DFT results

- Ni solute at the fcc Rh Σ5 (001) twist boundary, substituting for Rh, 2.77 solute atoms per nm²: LDA + Landauer transport (remark: the same calculation in r2SCAN missed its lab check on pure metals' clean boundaries; what a magnetic solute adds depends strongly on the functional; the functionals differ on the solute's moment; may not be converged; its magnetic state is unsure) excess specific resistance relative to the clean boundary 0.042 fΩ m², AR 0.462 fΩ m², average probability of electron reflection 52.2 %, ballistic Landauer conductance per unit area 1.131 ×10¹⁵ S/m²
- P at the Σ9 (114)[1-10] symmetric tilt grain boundary in bcc W, interstitial, 2.35 solute atoms per nm²: PBEsol+SOC + Landauer transport (remark: the same calculation in r2SCAN missed its lab check on pure metals' clean boundaries; the functionals differ widely on the added resistance; may not be converged) excess specific resistance relative to the clean boundary 0.19 fΩ m², AR 1.79 fΩ m², average probability of electron reflection 59.1 %, ballistic Landauer conductance per unit area 0.3305 ×10¹⁵ S/m²
- Sn at the (21-31) twin boundary in hcp Ru, substituting for Ru, 1.07 solute atoms per nm²: PBEsol + Landauer transport (remark: the same calculation in r2SCAN missed its lab check on pure metals' clean boundaries; may not be converged) excess specific resistance relative to the clean boundary 0.029 fΩ m², AR 0.795 fΩ m², average probability of electron reflection 54.6 %, ballistic Landauer conductance per unit area 0.6860 ×10¹⁵ S/m²
- interstitial O at the (011) twin boundary in MnP-type NiSi, 1.51 solute atoms per nm²: LAK + Landauer transport (remark: the same calculation in r2SCAN missed its lab check on pure metals' clean boundaries; may not be converged) excess specific resistance relative to the clean boundary 0.61 fΩ m², AR 2.49 fΩ m², average probability of electron reflection 58.2 %, ballistic Landauer conductance per unit area 0.2336 ×10¹⁵ S/m²
- fluorine at a Σ3 (112)[1-10] symmetrical tilt grain boundary in face-centered cubic iridium, substituting for Ir, 2.76 solute atoms per nm²: LAK + Landauer transport (remark: the same calculation in r2SCAN missed its lab check on pure metals' clean boundaries; may not be converged) excess specific resistance relative to the clean boundary 0.146 fΩ m², AR 0.749 fΩ m², average probability of electron reflection 59.5 %, ballistic Landauer conductance per unit area 0.7950 ×10¹⁵ S/m²
- Sc at the Σ3 (110) twist grain boundary in bcc Mo, substituting for Mo, 4.75 solute atoms per nm²: PBEsol + Landauer transport (remark: the same calculation in r2SCAN missed its lab check on pure metals' clean boundaries; the solute hardly binds there; the solute's site lies off the boundary plane; the solute changed the boundary's structure; may not be converged) excess specific resistance relative to the clean boundary 0.348 fΩ m², AR 1.09 fΩ m², average probability of electron reflection 56.6 %, ballistic Landauer conductance per unit area 0.5198 ×10¹⁵ S/m²
- W at the Σ11 (332)[1-10] STGB of Cu (fcc), substituting for Cu, 3.34 solute atoms per nm²: PBEsol + Landauer transport (remark: the same calculation in r2SCAN missed its lab check on pure metals' clean boundaries; may not be converged) excess specific resistance relative to the clean boundary 0.395 fΩ m², AR 0.577 fΩ m², average probability of electron reflection 39.3 %, ballistic Landauer conductance per unit area 0.6812 ×10¹⁵ S/m²
- NiAl (CsCl structure) Σ3 (111)[1-10] STGB containing Ti substituted for Ni, 3.52 solute atoms per nm²: LAK + Landauer transport (remark: the same calculation in r2SCAN missed its lab check on pure metals' clean boundaries; the solute changed the boundary's structure; may not be converged) excess specific resistance relative to the clean boundary 1.01 fΩ m², AR 1.73 fΩ m², average probability of electron reflection 65.1 %, ballistic Landauer conductance per unit area 0.3760 ×10¹⁵ S/m²
- Mg substituted on the Sc site at the Al3Sc (L1₂) Σ11 (113)[1-10] symmetric tilt boundary, 1.81 solute atoms per nm²: LAK + Landauer transport (remark: the same calculation in r2SCAN missed its lab check on pure metals' clean boundaries; may not be converged) excess specific resistance relative to the clean boundary -0.17 fΩ m², AR 1.61 fΩ m², average probability of electron reflection 47.8 %, ballistic Landauer conductance per unit area 0.2977 ×10¹⁵ S/m²
- Mn substituting for Ti at the (101) twin boundary in C54 TiSi2, 2.49 solute atoms per nm², with a the shortest axis and c the longest: LDA + Landauer transport (remark: the same calculation in r2SCAN missed its lab check on pure metals' clean boundaries; what a magnetic solute adds depends strongly on the functional; the functionals differ on the solute's moment; may not be converged; its magnetic state is unsure) excess specific resistance relative to the clean boundary 1.13 fΩ m², AR 2.10 fΩ m², average probability of electron reflection 57.4 %, ballistic Landauer conductance per unit area 0.2731 ×10¹⁵ S/m²
- S substituting for Cu at the Σ5 (310)[001] symmetric tilt grain boundary in θ-CuAl2, 2.2 solute atoms per nm²: r²SCAN + Landauer transport (remark: this method missed its lab check on pure metals' clean boundaries; may include another fault beside the boundary; the solute changed the boundary's structure; may not be converged) excess specific resistance relative to the clean boundary 0.322 fΩ m², AR 0.824 fΩ m², average probability of electron reflection 43.2 %, ballistic Landauer conductance per unit area 0.5243 ×10¹⁵ S/m²
- RuAl (CsCl structure) Σ3 (111)[1-10] STGB containing Sn substituted for Ru, 1.62 solute atoms per nm²: r²SCAN + Landauer transport (remark: this method missed its lab check on pure metals' clean boundaries; the solute hardly binds there; the solute's site lies off the boundary plane; may not be converged) excess specific resistance relative to the clean boundary 0.23 fΩ m², AR 1.74 fΩ m², average probability of electron reflection 70.7 %, ballistic Landauer conductance per unit area 0.4069 ×10¹⁵ S/m²